compound, space group, case, theory, remark, ΔE_f [eV/atom]
ZrNbCAs, P-3m1, P-3m1 order with 15% unlike pairs, DFT-PBEsol, -, -0.91
molybdenum platinum selenide (Mo2PtSe6), "C2/m, monoclinic", -, DFT (LDA), doubtful: it includes the strain energy of another functional's geometry, -0.45
LiBa2CuAs2, P-6m2, -, PBEsol+D3(BJ), doubtful: it includes the strain energy of another functional's geometry, -0.87
Sc-Zr-Au compound Sc3ZrAu2, "P4/mmm, tetragonal", -, DFT-PBEsol, -, -0.56
yttrium gallium indium nitride (Y4GaInN6), "C2/m, monoclinic", -, MS2, doubtful: it includes the strain energy of another functional's geometry, -1.15
Nb-Co-Al compound NbCo3Al2, "P4/mmm, tetragonal", -, DFT-PBEsol, -, -0.47
Ti-Au-Zn compound TiAuZn2, "P4/mmm, tetragonal", -, DFT-PBEsol, -, -0.25
scandium bismuth ruthenium oxide (ScBi3Ru2O9), "C2/m, monoclinic", -, DFT-PBEsol, -, -1.31
Be4Hg2SeTe5, "P3m1, trigonal", -, WC, -, -0.25
cesium silver fluoride (CsAgF4), "P4/mmm, tetragonal", -, DFT-PBEsol, -, -1.73
Hf3PtS2Se6, "P2/m, monoclinic", -, r2SCAN+D3(BJ), -, -1.26
zinc indium tin oxide (ZnIn2SnO6), "R3, rhombohedral", -, DFT (LDA), doubtful: it includes the strain energy of another functional's geometry, -1.86
potassium actinium chloride (KAcCl4), "Fd-3m, cubic", -, hybrid DFT (HSE06), -, -2.45
copper magnesium germanide (Cu6MgGe), "Amm2, orthorhombic", -, MS-B86bl, doubtful: it includes the strain energy of another functional's geometry, -0.05
Al4As3Ga2N3, "P3m1, trigonal", -, DFT (r2SCAN), -, -0.58
La-Ru compound LaRu12, "I4/mmm, tetragonal", -, DFT (r2SCAN), -, 0.20
lithium molybdenum oxide (Li6MoO6), "R-3, rhombohedral", -, DFT (r2SCAN), -, -2.21
Ca2F2O, "P-3m1, trigonal", -, DFT-PBEsol, -, -3.55
niobium indium gallium carbide (Nb4InGaC2), "P-6m2, hexagonal", -, TM, doubtful: it includes the strain energy of another functional's geometry, -0.61
In-Ga-Sn compound In2Ga2Sn3, "P-1, triclinic", -, PET-MAD-S 1.6 (machine-learned potential), doubtful: it relaxed to a cell whose proportions differ from the given one's by over 8%, 0.12
Au2MgS2Se2Si, "C2, monoclinic", -, MS0, -, -0.51
Pd-Al compound Pd3Al, "I4/mmm, tetragonal", -, PET-MAD-S 1.6 (machine-learned potential), -, -0.63
Mn-Ni compound MnNi7, "P-6m2, hexagonal", -, MACE-MPA-0 (machine-learned potential), -, -0.04
Co-Ag compound Co4Ag3, "I4/mmm, tetragonal", -, PET-OMat-S (machine-learned potential), -, 0.24